{"compound": "rhombohedral InGaZnO4", "space_group": "R3m, No. 160", "system": "neutral gallium vacancy, calculated in a cell of 28 atoms", "method": "r2SCAN meta-GGA", "calculated largest E_g near the Fermi energy [eV]": 1.802, "calculated E_LUMO − E_HOMO [eV]": 0.000, "expt.": "undoped InGaZnO4 (R-3m): band gap 3.5 eV (single crystal)"}
{"compound": "trigonal ordered In0.25Ga0.125Al0.625N", "space_group": "P3m1, No. 156", "system": "neutral indium-on-aluminum antisite (site 5 of 5), calculated in a cell of 48 atoms", "method": "HSE06@PBE", "calculated largest E_g near the Fermi energy [eV]": 2.067, "calculated E_LUMO − E_HOMO [eV]": 2.067}
{"compound": "monoclinic GeSi2N4", "space_group": "P21/m, No. 11", "system": "bismuth atom occupying a silicon lattice site (site 2 of 2), 1-in-8 replacement", "method": "AM05", "calculated largest E_g near the Fermi energy [eV]": 0.966, "calculated E_LUMO − E_HOMO [eV]": 0.000}
{"compound": "(110)-oriented Heusler FeCo2Ge surface", "space_group": "Fm-3m, No. 225", "system": "thickness t = 4.0 Å", "method": "DFT (PBE)", "magnetic moment [μ_B/atom]": 1.30}
{"compound": "orthorhombic ordered Ta1.5Nb0.5O5", "space_group": "Amm2, No. 38", "system": "neutral tantalum vacancy (site 1 of 3), calculated in a cell of 28 atoms", "method": "HSEsol", "calculated E_LUMO − E_HOMO [eV]": 0.539, "total magnetization of the cell [μ_B]": 5, "highest spin moment of any atom [μ_B]": 1.079}
{"compound": "trigonal Ta2VSi3C6", "space_group": "P3m1, No. 156", "method": "r2SCAN+D3(BJ)-ATM", "mean density of states in a window of roughly ±0.4 eV centred on E_F [states/eV per atom]": 0.354}
{"compound": "trigonal HfTi2C3", "space_group": "P-3m1, No. 164", "system": "neutral oxygen interstitial, supercell size: 24 atoms, reference: pure elements", "method": "SCAN", "remark": "doubtful: it includes the strain energy of another functional's geometry", "formation energy E_f [eV]": 1.14}
{"compound": "Mg5ZnS6", "space_group": "C2/m", "system": "neutral Mg vacancy (site 1 of 3), 24-atom cell", "method": "r2SCAN meta-GGA", "mean outward relaxation of the nearest neighbours around the defect [Å]": 0.042, "max. displacement of host atoms [Å]": 0.060}
{"compound": "AlCu", "system": "slab model of the (100) surface, roughly 9 Å in thickness, outermost Al sites occupied by Pt", "method": "DFT (PBEsol)", "remark": "doubtful", "mean density of states in a window of roughly ±0.2 eV centred on E_F [states/eV per atom]": 0.314}
{"compound": "PbGeO3", "space_group": "C2/m", "system": "(001) surface, 13.4 Å film", "method": "HSE06@PBE", "calculated band-gap energy [eV]": 2.26, "expt.": "PbGeO3 (phase not stated): optical gap 3.94 eV (powder, nanostructure, flower-like microstructures of nanorods 100-300 nm wide, optical absorption edge)"}
{"compound": "(010)-oriented orthorhombic Ge5Si surface", "space_group": "Imm2, No. 44", "system": "film thickness: 18.0 Å, termination: H", "method": "HSE06@PBE", "calculated band-gap energy [eV]": 1.18}
{"compound": "In4Ga2Se5S", "system": "atomically thin sheet", "method": "DFT (PBEsol)", "remark": "doubtful", "valence band maximum below the vacuum level [eV]": 5.99}
{"compound": "(010)-oriented orthorhombic VWSi4 surface", "space_group": "Cmmm, No. 65", "system": "thickness t = 11.7 Å", "method": "r2SCAN meta-GGA", "electron work function [eV]": 4.44}
{"compound": "(100)-oriented tetragonal ordered Si1.5Ge0.5C surface", "space_group": "I-4m2, No. 119", "system": "thickness t = 9.8 Å", "method": "DFT (PBE)", "surface formation energy [J/m2]": 0.97}
{"compound": "tetragonal ordered Hf0.5Zr0.5C", "space_group": "P4/mmm, No. 123", "system": "oxygen atom occupying a carbon lattice site (next to 2 Hf and 4 Zr), doped with 25% oxygen", "method": "DFT (PBE)", "mean density of states in a window of roughly ±0.4 eV centred on E_F [states/eV per atom]": 0.229}
{"compound": "monoclinic ordered Sr0.5Ca0.5HfO2F2", "space_group": "Pm, No. 6", "method": "SevenNet-l3i5 (machine-learned potential)", "volume [Å3/atom]": 13.0}